{"formula": "Ag5Pb2O6", "sg": "P-31m", "case": "neutral Ag vacancy (6-fold site), 26-atom cell, from the pure elements", "xc": "LDA", "remark": "doubtful: it includes the strain energy of another functional's geometry", "formation energy [eV]": 0.85}
{"formula": "MgGa2Se2Te2", "sg": "P1", "case": "magnesium-site copper, on 1 of 5 sublattice sites", "xc": "PET-OMat-S+D3(BJ) (machine-learned potential)", "substitution energy [eV]": 2.02}
{"formula": "ZrRh5Al4 (110)", "sg": "P4/mmm", "case": "t_film = 8.4 Å", "xc": "vdW-DF3-opt1", "density of states within about 0.2 eV of the Fermi level [states/eV per atom]": 0.558}
{"formula": "MgSc2Pd3 (10-10)", "sg": "P-3m1", "case": "t_film = 7.9 Å", "xc": "r²SCAN", "computed band gap [eV]": 0.00}
{"formula": "Mg3La3Ir2Au (10-10)", "sg": "P-62m", "case": "t_film = 19.6 Å", "xc": "PBEsol", "surface energy [J/m²]": 1.00}
{"formula": "LaFeCN (100)", "sg": "P4/nmm", "case": "t_film = 5.4 Å", "xc": "BLYP", "remark": "doubtful: it includes the strain energy of another functional's geometry", "surface energy [J/m²]": 1.46}
{"formula": "LaCuCoP2 (100)", "sg": "I-4m2", "case": "t_film = 5.9 Å", "xc": "r²SCAN", "computed band gap [eV]": 0.00}
{"formula": "Zr3Fe2Au (101)", "sg": "P4/mmm", "case": "t_film = 11.8 Å", "xc": "HSE06", "remark": "doubtful: it includes the strain energy of another functional's geometry", "surface energy [J/m²]": 2.13}
{"formula": "CaAl2SiO6", "sg": "Cc", "case": "silicon-site germanium, on 1 of 4 sublattice sites", "xc": "r²SCAN", "lattice constant a [Å]": 9.679, "lattice constant b [Å]": 8.640, "lattice constant c [Å]": 5.286, "mean distance from the doped site to its 4 nearest neighbours [Å]": 1.748, "change in volume per atom [%]": 1.034}
{"formula": "Mg2TiO4", "sg": "P4122", "xc": "r²SCAN", "formation energy [eV per atom]": -3.22, "measured": "Mg2TiO4 (Fd-3m): formation enthalpy = -2164 kJ/mol, or -3.2041 eV/atom (298 K)"}
{"formula": "Fe2PtPdSiGe", "sg": "P4mm", "xc": "r²SCAN", "computed band gap [eV]": 0.00}
{"formula": "Hf2NiAg3", "sg": "P4mm", "xc": "r²SCAN", "remark": "doubtful: a missing or small moment may come from starting with too little spin, or none", "largest spin moment on one atom [μB]": 0.000}
{"formula": "RbNaTa2O6", "sg": "P4/mmm", "case": "neutral oxygen vacancy (2-fold site), 30-atom supercell", "xc": "MS-B86bl", "remark": "doubtful: the moment doesn't fit the electron count, so bands are partly filled on this k-mesh", "net spin moment of the cell [μB]": 1.214, "largest spin moment on one atom [μB]": 0.181}
{"formula": "wurtzite-derived Mg2SbN3", "sg": "Cmc21", "case": "(110) surface, 10.2 Å film", "xc": "HISS+SOC", "electron affinity [eV]": 3.61}
{"formula": "CdZn3S3Se", "sg": "P3m1", "xc": "r²SCAN", "lattice constant a [Å]": 3.917, "lattice constant c [Å]": 13.06}
{"formula": "Cd7HgS7Se", "sg": "R3m", "case": "neutral sulfur interstitial, 48-atom supercell, referenced to the pure elements", "xc": "r2SCAN+D3(BJ)-ATM", "remark": "doubtful: it includes the strain energy of another functional's geometry", "formation energy [eV]": 1.17}